* SrWO4 [Cmc21]: r²SCAN maximum clamped-ion Pockels coefficient 1.92 pm/V